At the ωB97M-V//ωB97X-D3(BJ) level, the gas-phase dissociative ionization e⁻ + Pt(CO)2(NCMe) → Pt(CO)(NCMe) + CO⁺ + 2 e⁻ (NCMe: acetonitrile) (remark: not checked against measurements; unsure, as CCSD(T) disagrees) shows a thermochemical threshold energy at 0 K of 14.90 eV.